Computed values

Calculations on SnGeSi6O16 (C2) with DFT-PBEsol yield a density ρ of 2.779 g cm⁻³, a mean nearest-neighbour distance of 1.642 angstrom, an a-axis lattice constant of 15.94 angstrom, a b of 7.174 angstrom, a unit-cell edge length c of 7.194 angstrom and a conventional unit cell angle β of 116.5 degrees.